crystal & space group & observed & theory & remark & formation enthalpy [eV atom⁻¹] \\
\hline
A15 V$_{3}$Pb & - & - & SCAN & - & 0.14 \\
GaSbSSe2 & P3m1 & - & HSE06+D3(BJ) & - & -0.45 \\
LiHF$_{2}$ (lithium hydrogen fluoride) & R-3m, no. 166 & formation enthalpy = -225.22 kcal/mol, or -2.4416 eV/atom (298 K) & PBEsol & - & -2.37 \\
Lu2Te3 & P21/m & - & HSE06 & - & -1.55 \\
Nb$_{3}$Rh & Fm-3m, no. 225 & - & RPA@PBEsol & doubtful: it includes the strain energy of another functional's geometry & -0.25 \\
MnFeCo$_{2}$Ni$_{8}$ & Fmm2, no. 42 & - & optB88-vdW & doubtful: it includes the strain energy of another functional's geometry & -0.02 \\
Na$_{2}$MoO$_{2}$S$_{2}$ & C2/c, no. 15 & - & LDA & doubtful: it includes the strain energy of another functional's geometry & -1.64 \\
CaCuSb & P6$_{3}$/mmc, no. 194 & - & r²SCAN+D3(BJ) & doubtful: it includes the strain energy of another functional's geometry & -0.79 \\
zircon-type yttrium vanadate & - & - & LAK & doubtful: it includes the strain energy of another functional's geometry & -3.37 \\
Ga2Ge & C2/m & - & PBEsol & doubtful: the cells may differ in a second way, such as a distortion that only some of them made, so their differences needn't come from the stated change & 0.10 \\
Pt$_{6}$SnPb$_{5}$ & R32, no. 155 & - & MACE-MPA-0 (machine-learned potential) & - & -0.31 \\
Pd6FeCoAg4 & I4/mmm & - & LDA & not the ground state; doubtful: it includes the strain energy of another functional's geometry & 0.03 \\